Simulation summary

An F atom (in C2F3; bonded to C; F-C 1.37 Å; one of 2 alike) of reacted hexafluorobutadiene (split into C2F3 (on N and Si), C2F2 (on N and Si) and F (on Si)) on β-Si$_3$N$_4$ (0001) surface without adsorbates (areal coverage of 0.67 per square nanometer) was studied in r²SCAN on r²SCAN+rVV10 geometries (remark: the surface is metastable, as it has a lower form; other products may be lower; less sure, as electrons probably drifted into a level that the hole pulls down), where its final-state partial charge on F from Bader analysis, including the charge of the core hole equals 0.06 e and its Bader electrons gained by the adsorbate upon core-hole creation (overestimates the charge transfer) equals 0.41.